According to r2SCAN, LaPt<sub>3</sub> in #221 has an enthalpy of formation of -0.90 eV per atom.
At the PET-OMat-S (machine-learned potential) level, Ni9ZnSb2 in I4/mmm (I4/mmm order with 67% unlike pairs) shows an enthalpy of formation of -0.14 eV per atom.
According to HSE06+D3, C<sub>5</sub>FeO<sub>5</sub> in #15 (under 6 GPa) (remark: doubtful) has a directional harmonic mean hole mass ⟨1/m<sub>h</sub>*⟩⁻¹ of 4.848 m_e.
At the PBEsol level, Co<sub>2</sub>NiPt<sub>3</sub> in #156 shows a volume of 13.1 Å3/atom.
According to HSE06, K<sub>2</sub>TeI<sub>2</sub>Br<sub>2</sub> in #136 has an enthalpy of formation of -1.14 eV per atom.
According to MACE-MPA-0 (machine-learned potential), Ti<sub>8</sub>CoPd<sub>3</sub> in #123 (+3% biaxial strain parallel to (110), zero out-of-plane strain) has an energy difference ΔE with respect to the unstrained lattice of 27.12 meV atom⁻¹ and an average of the two in-plane principal stresses (tension taken as positive) of 8.361 GPa.
According to TPSSh, C<sub>6</sub>H<sub>7</sub>IO<sub>3</sub> in #1 has a calculated band gap of 4.97 eV.
According to MACE-MPA-0 (machine-learned potential), CoPd<sub>4</sub>Al<sub>5</sub> in #123 has a G<sub>Hill</sub> of 52.32 GPa, a Hill-averaged Young's modulus of 141.5 GPa, a C<sub>11</sub> of 203.7 GPa, a C<sub>12</sub> of 130.9 GPa, a C<sub>13</sub> of 146.4 GPa and a C<sub>33</sub> of 184.4 GPa.
According to HSE06+D3, Bi<sub>2</sub>O<sub>3</sub> (bismuth trioxide) in #160 has a theoretical density of 8.199 g/cm^3, a nearest-neighbor distance averaged over all atoms of 2.139 Å, a lattice parameter along the a axis of 6.562 Å, a unit cell dimension c of 7.591 Å and a mean bond length between the Bi site and its 3 nearest neighbours of 2.215 Å. As measured, Bi2O3 (α (bismite), P21/c) has a density of 9.371 g/cm³ (298 K, X-ray density).
At the PBEsol+DMFT level, Fe<sub>2</sub>Sb<sub>3</sub> in #167 shows a maximum long-time d-shell magnetic moment in the paramagnetic phase of 0.425 μB, a largest equal-time local magnetic moment of any d shell of 1.745 μB and a mass enhancement m*/m of 1.509.
At the HSE06 level, IrIn<sub>2</sub> in #70 (+3% biaxial strain parallel to (001), zero out-of-plane strain) shows a calculated band gap of 0.00 eV.
According to PBE0, LiAgScAlSe<sub>4</sub> in #40 (remark: doubtful: it includes the strain energy of another functional's geometry) has an energy per atom referenced to the I-4 atomic arrangement of 78.60 meV atom⁻¹.
According to LDA, Ta<sub>2</sub>Mo<sub>5</sub> in #12 has an average DOS within approximately ±0.2 eV of the Fermi level of 0.521 states/eV per atom.
At the PBEsol level, filled skutterudite EuRu<sub>4</sub>Sb<sub>12</sub> shows an average DOS within approximately ±0.4 eV of the Fermi level of 0.825 states/eV per atom, a spin polarization around the Fermi energy of 33.22 % and a largest local magnetic moment (spin contribution) of 6.541 μB.
At the HSE06+D3(BJ) level, C12H6S6 in C2/c (on the lattice of C12H6Se6) shows a calculated direct band gap of 1.875 eV.
At the PBEsol level, AlB2-type plutonium diboride (uniaxial [0001] strain of +3%, laterally clamped) (remark: not the ground state) shows a net magnetization of 1.32 μB per atom.
According to PET-OMat-S (machine-learned potential), Hf<sub>5</sub>Ti<sub>3</sub>Cr<sub>6</sub> in #6 (remark: without LO-TO splitting) has a maximum zone-center phonon frequency (no LO-TO splitting) of 259 cm-1.
According to r2SCAN, Sc3Ni2Hg in P4/mmm has a bulk modulus B of 104 GPa.
According to AM05, InSbF6 in R-3 (remark: doubtful) has a directional harmonic mean hole mass ⟨1/m<sub>h</sub>*⟩⁻¹ of 3.224 m_e.
At the MACE-MPA-0 (machine-learned potential) level, Nb3W2Mo4 in P-3m1 shows a C<sub>44</sub> of 145.2 GPa, a Hill-averaged Poisson ratio of 0.341, a longitudinal wave velocity of the polycrystalline aggregate of 6.264 km s⁻¹, a polycrystalline transverse sound velocity of 3.080 km s⁻¹ and a θ<sub>D</sub> from the mean sound velocity of 404.1 K.
At the r2SCAN level, ScHfPb in #129 shows a theoretical density of 9.964 g/cm^3, a nearest-neighbor distance averaged over all atoms of 3.022 Å, a lattice parameter along the a axis of 4.258 Å, a unit cell dimension c of 7.915 Å and a mean bond length between the Pb site and its 9 nearest neighbours of 3.070 Å.
At the TASK level, C<sub>6</sub>H<sub>2</sub>F<sub>2</sub>N<sub>2</sub>O in #19 shows an average electron effective mass of 4.43 m_e.
At the SCAN level, TaGeBi in P4/nmm (remark: doubtful: it includes the strain energy of another functional's geometry) shows an enthalpy of formation of 0.05 eV per atom.
At the HSE06 level, Ba<sub>4</sub>PBiSe in #107 shows a theoretical density of 4.694 g/cm^3, a nearest-neighbor distance averaged over all atoms of 3.132 Å, a lattice parameter along the a axis of 5.888 Å, a unit cell dimension c of 17.72 Å and a mean bond length between the Se site and its 5 nearest neighbours of 3.024 Å.